First-principles data

Crystal; Symmetry; Case; Theory; Remark; Result
KNbCl6; F-43m; +0.8% biaxial strain in the (001) plane; PBE+D3(BJ); -; volume per atom 30 Å³/atom
cesium rubidium tin iodide Cs2RbSn3I9; P-3m1; -; PET-OMAD-S (machine-learned potential); -; E_f -1.1 eV atom⁻¹
delafossite YCuO2; R-3m; -; DFT (PBEsol); without LO-TO splitting; maximum zone-center phonon frequency (no LO-TO splitting) 674 cm⁻¹
NaZnHBr2; Pmmm; pressurized to 5 GPa; DFT (PBE); -; effective mass of electrons 0.63 mₑ